With a mean-field microkinetic model on RPBE//rev-vdW-DF2 (worse than guessing on published processes), we obtain for thermal ALD of Rh on Rh(111) from Rh(hfac)(CO)2, then SiH4 (doses: 10 Pa for 2 s then 100 Pa for 10 s, with 5 s purges, hfac: hexafluoroacetylacetonate) (remark: this model missed its lab check; the model has no sink for the precursor's carbon, so any that stays limits growth; no growth of Rh, with solid Si favoured; that may be false, as this functional puts deposition too far uphill) a net per-cycle Rh growth at 200 °C of 0.00 atoms/nm², a net per-cycle Rh growth at 300 °C of 0.00 atoms/nm² and a net per-cycle Rh growth at 400 °C of 0.00 atoms/nm².